the reaction CH3OH* → CH2OH* + H* on Ir(111) precovered with 1.9 (EtCp) per nm², 1.61 nm² cell by rev-vdW-DF2 (remark: this method missed its lab check on clean surfaces' barriers; any barrier to entering the layer is left out) → energy of the transition state relative to the gas-phase reactant 0.15 eV
Mo(PF3)6* dissociation into Mo(PF3)5* and PF3* on H-precovered Mo(110) (4.6 H/nm²), in-plane cell area 1.75 nm² by RPBE//rev-vdW-DF2 (remark: any barrier to entering the layer is left out; only an estimate, as no saddle converged) → energy of the transition state relative to the gas-phase reactant 1.20 eV